Computed values

With DFT (r2SCAN), we obtain for a Zn atom (bonded to 4 O; 3.97 Å from the defect) at an O vacancy holding two H (charge 0; as two H on metals; the missing O was bonded to 1 In, 1 Ga and 1 Zn; nearest metals Ga at 1.9 Å, Zn at 2.3 Å, In at 2.5 Å, Ga at 2.8 Å and Ga at 3.1 Å) in amorphous-phase InGaZnO₄ (remark: such values missed their lab check; a learned potential made the glass; includes a lasting rearrangement of the glass) a quadrupole coupling C_Q of ⁶⁷Zn of 22.6 MHz and a field-gradient asymmetry η of 0.66.